D019 Ti3In (space group P63/mmc)
functional: r2SCAN meta-GGA
density of states within about 0.2 eV of the Fermi level: 0.833 states/eV per atom

Sc4Sb3Se (space group Pm-3m)
functional: SCAN+rVV10
density of states within about 0.2 eV of the Fermi level: 0.287 states/eV per atom